Calculations on the N–B complex (N$_\text{B}$–B$_\text{N}$) in h-BN (at the measured lattice, charge +1, spin 1/2, about Cs symmetry, nucleus: B with 3 N at 1.39 to 1.55 Å, 2.45 Å from the atom with the most spin) with DD-PBE0 on HSE06 geometries yield an isotropic ¹¹B hyperfine coupling a of -9.45 MHz, an axial ¹¹B hyperfine coupling b (A∥ = a + 2b) of -1.40 MHz, a quadrupole coupling eQVzz/h of ¹¹B of 3.41 MHz and a net spin on the atom (in its Voronoi cell) of 0.014 electrons.